compound & system & theory & remark & result \\
\hline
amorphous TiO₂ surface with an OH density of 4.1 nm⁻² & reaction O-H* + MoCl5 → O-MoCl4* + HCl at a full inhibitor layer of bis(dimethylamino)dimethylsilane (bound by SiMe2(NMe2)2 + H* → SiC4H12N* + C2H7N; 2.0 per nm²), simulation cell cross-section 1.46 nm² & r2SCAN+rVV10 & not checked against measurements; one patch of a glass that a learned potential made; the adsorbed precursor is ionized, so this holds only at about one per cell & activation barrier (from the adsorbed state) 0.61 eV \\
amorphous Al₂O₃ surface with an OH density of 7.2 nm⁻² & reaction O-H* + HfCl4 → O-HfCl3* + HCl, simulation cell cross-section 1.11 nm² & r2SCAN+rVV10 & this method missed its lab check on barriers; includes a surface proton's move; one patch of a glass that a learned potential made; other bonds change too; the saddle may be that of another motion; the slab has a lower form & activation barrier (from the adsorbed state) 0.92 eV \\
Si(001) 2×1 surface without co-adsorbates & reaction Cl* + H* → HCl(g) (recombinative desorption) at facing atoms of two dimer rows (Si-Cl and Ge-H), periodic surface cell, 2.36 nm² & HSE06-D3(BJ)//r2SCAN+rVV10 & r2SCAN+rVV10 missed its lab check on barriers; a state with two lone dangling bonds may have a lower, spin-polarized form & activation barrier 1.90 eV; reverse barrier (from the adsorbed products) 0.14 eV; overall barrier (largest rise from any state to a later one, desorption included) 2.17 eV \\
bixbyite In₂O₃(111) ALD starting surface with 3.4 bridging hydroxyls (OH) per nm² & reaction O-H* + O-InMe2* → (O)2InMe* + CH4 (later ligand exchange; following O-H* + InMe3 → O-InMe2* + CH4; the grafted In is bonded to one O and one OH of the surface), periodic surface cell, 1.78 nm² & ωB97M-V//r2SCAN+rVV10 & r2SCAN+rVV10 missed its lab check on barriers; a lower path may exist & activation barrier 1.69 eV; reverse barrier (from an intermediate) 1.13 eV \\
unpassivated clean AlN(10-10) surface & reaction Si (adatom) + Al (top layer) → Si (top layer) + Al (adatom) (an adatom's exchange into the top layer), periodic surface cell, 1.23 nm² & rev-vdW-DF2//r2SCAN+rVV10 & not checked against measurements & activation barrier 1.52 eV; reverse barrier 1.45 eV \\
wurtzite-phase ZnO(0001) hydroxylated to a coverage of 5.6 bridge-bonded OH per nm² & reaction aniline → NHPh* + H* (by N-H scission), simulation cell cross-section 1.08 nm² & rev-vdW-DF2//r2SCAN+rVV10 & r2SCAN+rVV10 missed its lab check on barriers; includes a rearrangement of the surface; the polar slab has an unscreened field & activation barrier (from the adsorbed state) 0.33 eV \\
bare Mo(110) surface & reaction WF6 → WF5* + F* (dissociative adsorption), periodic surface cell, 1.12 nm² & r2SCAN+rVV10 & this method missed its lab check on barriers; a barrierless path may exist; a higher saddle may lie on the way; other bonds change too; the saddle covers only a later part of the step & activation barrier (from the start of the path) 0.01 eV; transition-state energy (relative to the separated reactants) -2.83 eV; reverse barrier 1.21 eV \\
bare rutile SnO2(110) & etch step CH3F(g) → CH3 (on 1 O) + F (on 1 Sn) (CH3F breaking its C-F bond), 1.29 nm² cell & HSE06-D3(BJ)//r2SCAN+rVV10 & not checked against measurements; sensitive to the slab's thickness & activation barrier (from the adsorbed state) 1.69 eV; transition-state energy (relative to the separated reactants) 0.87 eV; reverse barrier 3.09 eV \\
hydroxylated monoclinic HfO2(-111), with 2.3 terminal OH and 2.3 bridging OH per nm² & reaction O-H* + (O)2Hf(C5H5)(NMe2)* → (O)3Hf(C5H5)* + HNMe2 (later ligand exchange; following O-H* + HfCp(NMe2)3 → O-Hf(C5H5)(NMe2)2* + HNMe2 and then O-H* + O-Hf(C5H5)(NMe2)2* → (O)2Hf(C5H5)(NMe2)* + HNMe2; the grafted Hf is bonded to three O of the surface), 1.31 nm² cell & r2SCAN+rVV10 & this method missed its lab check on barriers & activation barrier 1.35 eV; reverse barrier (from the adsorbed products) 1.25 eV; overall barrier (largest rise from any state to a later one, desorption included) 1.47 eV \\
c(4×4)β reconstruction of clean GaAs(001) & reaction 2 As (top layer) → As2(g) + a dimer vacancy (desorption of a group V dimer) at the two atoms of one dimer (bare As and bare As), central dimer of the block, 1.28 nm² surface cell & HSE06-D3(BJ)//r2SCAN+rVV10 & not checked against measurements; for the first to leave a perfect terrace; no saddle was found & activation barrier 5.25 eV \\
β-phase Si₃N₄(0001) with surface group densities of 6.0 nm⁻² (NH₂) and 6.0 nm⁻² (NH) & reaction N-SiH(NMe2)2* + H → N-SiH(NMe2)* + HNMe2 (ligand's removal by a hydrogen atom; following N-H* + SiH(NMe2)3 → N-SiH(NMe2)2* + HNMe2; the grafted Si is bonded to one NH of the surface), periodic surface cell, 1.50 nm² & HSE06-D3(BJ)//r2SCAN+rVV10 with a CCSD(T) cluster correction & not checked against measurements; the saddle covers only part of the step & activation barrier (from the adsorbed state) 0.21 eV; transition-state energy (relative to the separated reactants) 0.15 eV; overall barrier (largest rise from any state to a later one, desorption included) 0.24 eV \\
(2×1)-reconstructed Si(100) carrying one F on every dimer atom & etch step (*Si)2(*SiF)GeF + HF(g) → (*Si)2GeF2 + *SiHF (HF breaking the Ge-Si dimer bond; Ge in place of the reacting Si atom), 1.18 nm^2 surface supercell & r2SCAN+rVV10 & this method missed its lab check on barriers & activation barrier (from the adsorbed state) 1.63 eV; transition-state energy (relative to the separated reactants) 1.15 eV; reverse barrier 1.96 eV \\
H-terminated Ge(111) (one H per surface Ge atom) & etch step (*Ge)GeI3 → *GeI + GeI2(g) (GeI2 leaving), supercell cross-section 1.25 nm² & rev-vdW-DF2//r2SCAN+rVV10 & r2SCAN+rVV10 missed its lab check on barriers & activation barrier 0.72 eV; reverse barrier (from the adsorbed products) 0.56 eV; overall barrier (largest rise from any state to a later one, desorption included) 0.80 eV \\
Ir(111) bearing 1.0 terrace F per nm² & etch step *IrF4 + *F → IrF5(g) (the Ir is an adatom, and takes F from the terrace), 1.02 nm^2 surface supercell & rev-vdW-DF2//r2SCAN+rVV10 & not checked against measurements; a higher saddle may lie on the way; other bonds change too & activation barrier 0.77 eV; reverse barrier (from the adsorbed products) 0.43 eV \\
model SiOCH: methylated a-SiO₂, 2.8 Si-CH₃ nm⁻², 1.4 OH nm⁻² & reaction C2H3O2* + H2O → AcOH + OH* at a full inhibitor layer of acetic acid (bound by AcOH + OH* → C2H3O2* + H2O; 0.7 per nm²), simulation cell cross-section 1.45 nm² & rev-vdW-DF2//r2SCAN+rVV10 & r2SCAN+rVV10 missed its lab check on layers' densities and losses; one patch of a glass that a learned potential made; the slab may have a lower form & activation barrier (from the adsorbed state) 0.46 eV; transition-state energy (relative to the separated reactants) -0.02 eV; reaction energy (from the separated reactants to the adsorbed products) -0.44 eV; reaction energy (from the separated reactants to the separated products) -0.05 eV; desorption energy of the gaseous product 0.39 eV \\
bare Cu(111) & reaction Ru(EtCp)(dmpd) → Ru(dmpd)* + EtCp* (Ru(EtCp)(dmpd) = (2,4-dimethylpentadienyl)(ethylcyclopentadienyl)ruthenium), 0.88 nm² cell & RPBE//r2SCAN+rVV10 & r2SCAN+rVV10 missed its lab check on barriers; crowded by its periodic images; the saddle covers only part of the step & activation barrier (from the adsorbed state) 2.41 eV; transition-state energy (relative to the separated reactants) 2.93 eV \\
amorphous Ta2O5 with 4.7 OH per nm² & reaction MoO2Br2 → MoO2Br* + Br*, 1.27 nm² cell & r2SCAN+rVV10 & this method missed its lab check on barriers; a higher saddle may lie on the way; includes a surface proton's move; one patch of a glass that a learned potential made; other bonds change too; the saddle may be that of another motion; the slab has a lower form & activation barrier (from the adsorbed state) 0.13 eV \\
bare TiN(100) & reaction SiMe3(OMe) → C4H11OSi* + H* (by C-H scission, with the H going to the surface's N; SiMe3(OMe) = methoxytrimethylsilane), 1.16 nm² cell & RPBE//r2SCAN+rVV10 & r2SCAN+rVV10 missed its lab check on barriers & activation barrier (from the adsorbed state) 1.16 eV; transition-state energy (relative to the separated reactants) 1.61 eV \\
hydroxylated monoclinic ZrO₂(-111) surface with a bridging OH density of 4.5 nm⁻² & reaction O-H* + GaMe3 → O-GaMe2* + CH4 (first ligand exchange), periodic surface cell, 1.33 nm² & rev-vdW-DF2//r2SCAN+rVV10 & r2SCAN+rVV10 missed its lab check on barriers & activation barrier (from the adsorbed state) 0.92 eV; transition-state energy (relative to the separated reactants) -0.13 eV; reverse barrier (from the adsorbed products) 0.95 eV \\
unpassivated clean AlN(11-20) surface & reaction In (adatom) + Al (top layer) → In (top layer) + Al (adatom) (an adatom's exchange into the top layer), periodic surface cell, 1.07 nm² & RPBE//r2SCAN+rVV10 & not checked against measurements & activation barrier (from an intermediate) 3.27 eV; reverse barrier (from an intermediate) 0.25 eV \\
clean (2×2)-reconstructed AlN(000-1) with aluminum adatoms & reaction SiH4(g) → SiH3* + H* (dissociative adsorption; SiH3 goes to the Al adatom and H to the N rest atom) at an adatom and the nearest rest atom (bare Al and bare N), periodic surface cell, 1.00 nm² & r2SCAN+rVV10 & this method missed its lab check on barriers; a lower path may exist & activation barrier (from the adsorbed state) 0.19 eV; transition-state energy (relative to the separated reactants) -0.47 eV; reverse barrier 2.15 eV \\
clean Si₀.₇₅Ge₀.₂₅(001)-(2×1) surface of a layer commensurate with the silicon lattice (−1.0% in-plane strain) & reaction AsH3(g) → AsH2* + H* (dissociative adsorption; AsH2 goes to the Si atom and H to the Ge atom) at the two atoms of one dimer (bare Si and bare Ge), periodic surface cell, 2.36 nm² & r2SCAN+rVV10 & this method missed its lab check on barriers; one random arrangement of the alloy & activation barrier (from the adsorbed state) 0.71 eV; transition-state energy (relative to the separated reactants) -0.30 eV; reverse barrier 1.72 eV \\
amorphous WO₃ surface bearing 4.1 OH groups per square nanometer, a model of the native oxide on W metal & reaction HfCpCl3 → Hf(C5H5)Cl2* + Cl* (HfCpCl3 = trichloro(cyclopentadienyl)hafnium), simulation cell cross-section 1.46 nm² & optB88-vdW//r2SCAN+rVV10 & r2SCAN+rVV10 missed its lab check on barriers; one patch of a glass that a learned potential made & activation barrier (from the adsorbed state) 1.18 eV; transition-state energy (relative to the separated reactants) -0.11 eV \\
GeO₂ glass & reaction Ge-O + H2O → Ge-OH + H-O of one molecule with one Ge-O bond, representative scissile bond of 1.75 Å, attacked Ge center 4-fold coordinated by O, departing O 2-fold by Ge with a bond angle of 132° & PBE0-D3(BJ) on r2SCAN+rVV10 geometries & barely checked against measurements; a learned potential made the glass; other bonds change too; probably about 0.2 eV too low, to judge by coupled cluster on molecules; the attacked bond doesn't fully break & activation barrier (from the molecule's lowest state beside the bond) 1.45 eV \\